First-principles data

Crystal; Symmetry; Functional; Result
tetragonal uranium iridium silicide (UIr2Si2); P4/nmm; r2SCAN meta-GGA; "occupation n_6d per U atom 2.8; occupied U 6d band center relative to the Fermi level -3.41 eV; occupation n_5f per U atom 2.9; occupied U 5f band center relative to the Fermi level -0.71 eV; occupation n_5d per Ir atom 8.0; occupied Ir 5d band center relative to the Fermi level -3.63 eV"
SrLaS2F; P4/nmm; r2SCAN meta-GGA; ΔE(VB1–VB2) 0.00 eV
tetragonal magnesium cobalt phosphide (MgCo4P2); P42/mnm; r2SCAN meta-GGA; "average Bader charge of Mg 1.69 e; average Bader charge of Co 0.01 e; average Bader charge of P -0.87 e"
tetragonal lead manganese chloride (PbMnCl4); I41/amd; r²SCAN+U+rVV10 shifted to the HSE06 gap; "absorption threshold for vertical transitions at α = 1 μm⁻¹ 4.73 eV; calculated energy difference ΔE (absorption onset minus band gap) 0.33 eV; absorption threshold for vertical transitions at α = 10 μm⁻¹ 4.93 eV; direct absorption coefficient at 589 nm 0.00 per μm; theoretical maximum power conversion efficiency of a 0.5 μm thick solar cell from direct absorption 0.0 %"